| crystal | space group | case | theory | result |
|---|---|---|---|---|
| intermetallic Y₃Zn₂Ga | - | slab cut parallel to the (110) plane, ≈8 Å thick, Ga → Al substitution at the outermost Ga sites | DFT (LDA) | vacuum work function 3.87 eV |
| intermetallic GdLuTi₄Ir₄ | Cmmm | - | DFT-PBEsol | average distance between Lu and its 16 nearest neighbours 3.303 Å |
| magnesium silver tin sulfide MgAg₂SnS₄ | P4̄2m | Cd atom occupying an Ag lattice site, 1 in every 8 substituted | DFT (r2SCAN) | substitution energy E_sub -0.27 eV |
| Zr2TiGa2 | P4/mbm | (101) surface, 11.6 Å film | DFT (r2SCAN) | net spin moment 0.41 Bohr magnetons per atom |